Computed values

At the OFR2 level, the point defect Mo_Ta in TaNi in P4/nmm (site fraction 1/16) shows a density of states within about 0.4 eV of the Fermi level of 0.580 states/eV per atom.
According to r2SCAN+rVV10, the point defect Bi_Sb in Y4SiSb2 in I-42d (site fraction 1/8) has a substitution energy of 0.6 eV.
At the rev-vdW-DF2 level, the point defect Sr_Ba (next to 3 O) in Ba6IrO2 in C2/m (site fraction 1/18) shows a substitution energy of -0.1 eV.
According to LDA, ZrSe2 in P6_3mc has a hole mass (harmonic mean over directions) of 0.248 m_e.
At the BEEF-vdW level, the MoMn2B4 (100) surface in Immm (7.5 Å thin film) shows a net magnetic moment of 0.6 μB/atom.
According to r2SCAN+rVV10, the point defect Mo_W in WRh3 in P6_3/mmc (site fraction 1/6) has a substitution energy of 0.1 eV.
According to HSE, ordered Mg0.5Cd0.5Te in Pmn2_1 has a calculated widest gap near the Fermi level of 2.289 eV and a calculated gap between filled and empty levels of 2.289 eV.
At the r²SCAN level, the neutral point defect v_C in V2W3CN4 in P3m1 (40-atom supercell, referenced to the pure elements) shows a formation energy of 2.6 eV.
According to GGA-PBEsol, Pd8TeSe in C2 has a volume of 16 Å³/atom.
At the GGA-PBEsol level, RbLiSnBr3Cl3 in P1 shows a volume of 32 Å³/atom.
According to r²SCAN, the Mg4Ir2GeSi (11-20) surface in P-6m2 (8.4 Å thin film) has a mean distance to the nearest neighbour of 2.566 Å, a distance between the film's outermost nuclei of 6.665 Å and a shortest distance between two atoms of 2.280 Å.
At the r²SCAN level, Cd2Zn3Hg3S2Te6 in C2 shows a mean electron effective mass of 0.06 m_e.